V$_{3}$Si$_{4}$Ge$_{2}$ (space group #5) by rSCAN (remark: doubtful: it includes the strain energy of another functional's geometry) -> E$_{f}$ -0.32 eV per atom
MgZn$_{3}$SSe$_{3}$ (space group #156) by WC (remark: doubtful: it includes the strain energy of another functional's geometry) -> E$_{f}$ -0.82 eV per atom
SrYF$_{5}$ (space group #15) by PBEsol -> E$_{f}$ -4.09 eV per atom
CaPtSb$_{2}$ (space group #129) by rMS-RPBEl (remark: doubtful: it includes the strain energy of another functional's geometry) -> E$_{f}$ -0.66 eV per atom
Mn$_{3}$Sn (space group #194) by SCAN+rVV10 (remark: doubtful: it includes the strain energy of another functional's geometry) -> E$_{f}$ 0.20 eV per atom
Ba$_{2}$SrFeO$_{6}$ (space group #225) by MS-PBEl -> E$_{f}$ -2.04 eV per atom
PbHf$_{2}$ZrO$_{7}$ (space group #11) by MACE-MPA-0 (machine-learned potential) -> E$_{f}$ -3.21 eV per atom
Ga$_{3}$O (space group #182) by MS0 -> E$_{f}$ -0.26 eV per atom